Calculated properties

Compound & Space group & System & Theory & Remark & Result \\
\hline
ZrTa2SiC4 & P3m1, No. 156 & Y substituting for Zr, 1 in every 4 substituted & r²SCAN+SOC & - & D(E) averaged from about 0.4 eV below to about 0.4 eV above EF 0.399 states/eV per atom \\
In2Al3P4Sb & Cm & neutral H interstitial, 30-atom cell, from the pure elements & PET-OMat-S (machine-learned potential) & - & formation energy E_f 1.10 eV \\
Zr2PdH2 & - & (100)-oriented film, ~8 Å thick & DFT-PBEsol & - & unit-cell edge length a 3.161 angstrom; unit-cell edge length b 12.55 angstrom; separation of the outermost nuclei along the surface normal 6.586 angstrom \\
Ga2Al & P4/mmm, No. 123 & (001) slab, 18.4 Å slab & DFT-PBEsol & - & surface formation energy 0.56 J m-2 \\
InAlPSb & Cc & - & SCAN & doubtful & electron effective mass 0.09 m_0 \\
HfZrTiTe6 & Cm, No. 8 & two-dimensional crystal, 2 ML & r²SCAN+D3(BJ) & - & WF 4.95 eV \\
Pt4NiGa & Cmmm & (010) surface, 11.1 Å film & v2-sregTM & - & D(E) averaged from about 0.2 eV below to about 0.2 eV above EF 0.755 states/eV per atom; spin polarization near the Fermi level -36.94 %; maximum local spin moment 0.886 μB \\
In2TeSe & R-3m & P substituting for Se, 1 in 7 & DFT-r2SCAN & - & D(E) averaged from about 0.4 eV below to about 0.4 eV above EF 0.425 states/eV per atom \\
TaCoNiSi3 & R3m, No. 160 & Al substituting for Si (next to 3 Co and 1 Ni), 1 in every 12 substituted & r²SCAN+SOC & - & substitution energy E_sub 0.50 eV \\
Sc2InN3 & P4/mmm, No. 123 & neutral In-site vacancy, calculated in a cell of 48 atoms & r²SCAN+D3(BJ)-ATM & doubtful & net μ_spin per cell 0.174 μB; maximum local spin moment 0.041 μB \\
cubic perovskite BaMoO3 & - & Si substituting for Mo, 1 in every 8 substituted & TM & doubtful: it includes the strain energy of another functional's geometry & substitution energy E_sub -0.88 eV \\
MoCoNi2Si5 & Imm2, No. 44 & (100) slab, 7.6 Å slab & DFT-HSE06 & - & theoretical band-gap energy 0.00 eV \\